- Ga vacancy decorated with 3 H atoms near the Al₂O₃/GaN(0001) interface, interface 1 (Al₂O₃ on Ga-polar GaN(0001)), 0.8 Å into the GaN: r2SCAN meta-GGA (remark: one site in one model; includes a wider rearrangement of the stack; not checked against measurements) binding energy (positive if bound) relative to 3 separate atoms of interstitial H 5.1 Å into the GaN (Fermi level at the CBM of GaN) 9.26 eV